Calculated properties

Gd2B3C2 (space group Cmmm) by DFT-r2SCAN -> formation energy per atom -0.6 eV/atom
Sr2InTaO6 (space group I4/m) by DFT-r2SCAN -> formation energy per atom -3.0 eV/atom